DFT results

non-crystalline InGaZnO4, O atom (bonded to 2 In and 1 Zn at 1.99 to 2.08 Å), defect-free quenched configuration #5
functional: r2SCAN with semicore states
remark: such values missed their lab check; a learned potential made the glass
oxygen-17 quadrupolar coupling C_Q: 3.18 MHz